DFT results

Q: What does WC give for AgInSn (F-43m) (remark: without LO-TO splitting)?
A: The highest optical phonon frequency at Γ is 133 cm-1.

Task: estimate the PET-MAD-S 1.6+D3(BJ) (machine-learned potential) result for Cs4KAu5 (P4/mmm) (remark: without LO-TO splitting).
Answer: highest optical phonon frequency at Γ 127 cm-1

Task: estimate the PET-OMat-S+D3(BJ) (machine-learned potential) result for Hf4ZrS4Se6 (Cm) (remark: without LO-TO splitting).
Answer: highest optical phonon frequency at Γ 309 cm-1

Q: What does DFT-PBEsol give for Fe5CoPt4 (Pmmm) (remark: without LO-TO splitting)?
A: The highest optical phonon frequency at Γ is 254 cm-1.